Simulation summary

Compound, Symmetry, Case, Method, Remark, Result, expt.
Zr2SnS5Se, P3m1, at 1 GPa, r2SCAN+D3(BJ), without LO-TO splitting, ω_max(Γ) 359 cm-1, -
Ta2Hf2Ru, I4/mmm, -, r²SCAN, -, c33 137.0 GPa; c44 95.92 GPa; Hill-averaged Poisson ratio 0.329; polycrystalline longitudinal elastic wave velocity vl 3.950 km/s; transverse sound velocity vt of the polycrystalline aggregate 1.996 km/s; Debye characteristic temperature from elastic data 250.8 K, -
NiPt2Pd, P4/mmm, -, r²SCAN, -, formation energy -0.13 eV/atom, -
Rh, P63/mmc, ε_biax = +1% in the (0001) plane, r²SCAN, -, bulk resistivity at room temperature 8.9 μΩ-cm, "unstrained Rh (fcc, Fm-3m): resistivity = 4.51 μΩ cm (293 K)"
IrN2, P21/c, +1.5% uniaxial strain along [100], B3LYP+SOC, -, atomic volume 9.5 Å³ per atom, -
Sc2VZn, P4/mmm, -, PBEsol, not the ground state; doubtful, c13 79.91 GPa; c33 124.8 GPa; c44 69.43 GPa; Hill-averaged Poisson ratio 0.293; polycrystalline longitudinal elastic wave velocity vl 5.473 km/s; transverse sound velocity vt of the polycrystalline aggregate 2.960 km/s, -
LaAgPb, P63mc, -, optPBE-vdW, -, formation energy -0.51 eV/atom, -
Cd2Ga2O5, R3m, -, SevenNet-l3i5 (machine-learned potential), without LO-TO splitting, ω_max(Γ) 552 cm-1, -
CdPbF6, R-3, -, HSE06, doubtful: it relaxed to a cell whose proportions differ from the given one's by over 8%, calculated minimum direct band gap 4.264 eV, -
InGaTe2S, Cm, -, r2SCAN+D3(BJ), -, atomic volume 28.9 Å³ per atom, -
ordered La2Se1.5S1.5, Pmc21, -, HSE06, -, calculated band gap 1.53 eV, -
Co2AlGe2, P-3m1, ε_biax = +2% in the (0001) plane, vdW-DF2, -, calculated band gap 0.00 eV, -
Mg6Ga2N, Fm-3m, -, r²SCAN, -, DOS within ~0.4 eV of EF 0.374 states/eV per atom; highest Γ-point phonon frequency of the simulation cell 499.2 cm-1, -
ordered Pt5Si0.5Ge0.5, P-1, -, PBEsol, doubtful: it relaxed to a cell whose proportions differ from the given one's by over 8%, atomic volume 15.0 Å³ per atom, -
ZrNbSn, I4/mmm, +1% biaxial strain in the (110) plane, r2SCAN+D3(BJ)-ATM, -, DOS within ~0.2 eV of EF 0.528 states/eV per atom; total energy per atom referenced to zero strain 4.239 meV atom⁻¹; average of the two in-plane principal stresses (tension taken as positive) 3.179 GPa, -
IrZnCuGa, F-43m, -, LDA, -, formation energy -0.10 eV/atom, -
SnGe4C, P3m1, -, HSE06, -, calculated band gap 0.00 eV, -
ZnAlAsS, R3m, -, MS-B86bl, -, hole conductivity effective mass (directional harmonic mean) 0.303 m₀, -
TiNiP, P63/mmc, -, HSE06, -, bulk modulus B 190 GPa, -
SrMgCu2Ag2, P-3m1, -, PBEsol, -, DOS within ~0.2 eV of EF 0.401 states/eV per atom; Voigt–Reuss–Hill shear modulus 19.45 GPa; modulus of elasticity (Hill average) 52.61 GPa; c11 106.3 GPa; c12 75.37 GPa; c13 31.38 GPa, -
TaV2CN2, Cm, keeping the TaNb2CN2 lattice, r²SCAN, doubtful, bulk resistivity at room temperature 117.3 μΩ-cm, -
CsKCaH4, I4mm, -, PBEsol, -, c13 8.00 GPa; c33 32.71 GPa; c44 8.35 GPa; Hill-averaged Poisson ratio 0.232; polycrystalline longitudinal elastic wave velocity vl 3.716 km/s; transverse sound velocity vt of the polycrystalline aggregate 2.197 km/s, -
FrPtF6, R-3m, -, PBEsol, without LO-TO splitting, ω_max(Γ) 624 cm-1, -
Pb2MgCrO6, I4/m, -, r²SCAN, -, atomic volume 11.7 Å³ per atom, -